GGA-PBE run on Ti3ZrO8 [P1], (001) plane strained biaxially by +1% finished: strain-induced change in total energy = 1.387 meV atom⁻¹, average in-plane stress (tensile positive) = 1.961 GPa